Hf5Nb2N7 in C2/m, on the lattice of Ti5Nb2N7 by DFT (PBE) => mean distance to the nearest neighbour 2.130 Å, mean distance from the Hf site to its 6 nearest neighbours 2.148 Å
cubic CoRh in No. 227 by DFT-LDA (remark: doubtful) => energy relative to the R-3m order 7.780 meV/atom
cubic Co3Mn in No. 221 by MACE-MPA-0 (machine-learned potential) => volume 11 Å³ per atom
rhombohedral Ti2PbBaO6 in No. 160 by r2SCAN0 => theoretical band gap 4.6 eV
trigonal Fe4WTa in No. 164 by DFT (PBE) => net magnetic moment 0.5 μB per atom
cubic Cs2Te in No. 225 by HSE06@PBE => theoretical band gap 2.6 eV [observed: Cs2Te (Pnma): band gap = 3.3 eV]
trigonal ordered Ga0.5Al0.5Sb in No. 156, -4.5% biaxial strain in the (11-20) plane by DFT (PBE) => lattice constant a 4.282 Å, lattice constant c 6.897 Å, density 4.965 g/cm³, mean distance to the nearest neighbour 2.627 Å, shortest distance from Ga to its first shell of neighbours 2.627 Å, longest distance from Ga to its first shell of neighbours 2.674 Å
tetragonal SnHfPb2O6 in No. 123, at 10 GPa by r2SCAN meta-GGA => change in volume -4.886 %